Computed values

[r2SCAN] Ni₂PdB (space group Cmcm): density of states within about 0.2 eV of the Fermi level = 0.593 states/eV per atom
[MACE-MPA-0 (machine-learned potential)] thortveitite-type Mg₂P₂O₇: energy of formation = -2.71 eV per atom
[HISS] TaLu₂N₃O (space group Immm): mean electron mass = 0.27 electron masses
[r2SCAN] CdSbP (space group C2): energy of formation = -0.06 eV per atom
[G0W0+BSE] InB₂N₃ (space group P6₃/m): refractive index at 589 nm with excitons = 2.429
[r2SCAN] Cu₃AsTe₄ (space group Pmn2₁), (001)-plane biaxial strain: -1.5%: longest distance from Te to its first shell of neighbours = 2.706 Å, strain normal to the (001) plane = 1.085 %
[optB88-vdW] TaZrHfTiSe₈ (space group Cm), external pressure of 4 GPa: density of states within about 0.4 eV of the Fermi level = 0.358 states/eV per atom
[GW (G₀W₀@r²SCAN)] B2 CsBr, (110)-plane biaxial strain: -1.6%: theoretical band gap = 6.99 eV [experimental value: unstrained CsBr (CsCl type, Pm-3m): band gap 7.3 eV (mostly low-temperature values)]
[HSE06] Ga2Al6N6AsP (space group Cm), +1% uniaxial strain along [100]: theoretical band gap = 0.36 eV
[PBEsol] SnNi₂Pd (space group P4/mmm): elastic constant C13 = 146.8 GPa, elastic constant C33 = 246.4 GPa, elastic constant C44 = 102.7 GPa, Poisson's ratio (Hill average) = 0.313, longitudinal speed of sound in a polycrystal = 5.261 km/s, transverse speed of sound in a polycrystal = 2.744 km/s
[r2SCAN] WYO₄ (space group I4₁/a), external pressure of 6 GPa: lattice constant a = 5.167 Å, lattice constant c = 10.74 Å, density = 7.801 g/cm³, mean distance to the nearest neighbour = 1.929 Å, shortest distance from W to its first shell of neighbours = 1.860 Å, longest distance from W to its first shell of neighbours = 1.860 Å
[PET-OMat-S (machine-learned potential)] MoTaAsP (space group Imm2), +1.5% uniaxial strain parallel to [100]: volume = 16.2 Å³ per atom